Computed values

Si segregated at the Σ9 (114)[1-10] symmetric tilt grain boundary in bcc W, solute at its minimum-energy site, area per solute 0.85 nm² by r²SCAN -> shortest Si-W distance from the solute 2.56 angstrom, q$_{Bader}$ of the Si solute -0.64 e, volume of the Voronoi polyhedron around the Si solute 14.7 Å^3